| Crystal | Symmetry | Functional | Remark | Energy relative to the composition-weighted average of SnGeSi₂O₈ and SnZrSi₂O₈ in their Pmmm forms [meV per atom] |
|---|---|---|---|---|
| Sn2ZrGeSi4O16 | Fmmm | rigid-ion Morse (force field) | doubtful: the cell and its end members may not have kept one structure | 8.336 |